According to HSE06, ordered Ga0.75Al0.25N (space group Pm) has a N–neighbour distance averaged over the 4 closest atoms of 1.933 Å.
At the r2SCAN level, GaAl4PN4 (space group P1) shows a N–neighbour distance averaged over the 4 closest atoms of 1.936 Å.
According to r2SCAN, In5P2N2Sb (space group Cm) has a N–neighbour distance averaged over the 4 closest atoms of 2.241 Å.
According to HSE06, Sr3N2 (space group C2/m) has a N–neighbour distance averaged over the 4 closest atoms of 2.599 Å.
At the HSE06 level, Sr9P5N (space group Cm) shows a N–neighbour distance averaged over the 4 closest atoms of 2.673 Å and a P–neighbour distance averaged over the 4 closest atoms of 3.023 Å.
At the r2SCAN level, In4AlP2N3 (space group Imm2) shows a N–neighbour distance averaged over the 4 closest atoms of 2.164 Å.
At the HSE06 level, Sr3PN (space group Cm) shows a N–neighbour distance averaged over the 4 closest atoms of 2.635 Å and a P–neighbour distance averaged over the 4 closest atoms of 2.950 Å.